Calculated properties

When the (100) surface of HfZrSiGe (Pmn21) (7.6 Å film) is calculated with PBE, the work function is 3.53 eV.

We ran PBEsol on Ge incorporated on the In sublattice in InScZnO4 (R3m) (1-in-4 replacement) (remark: doubtful) and found that its substitution energy is 1.53 eV.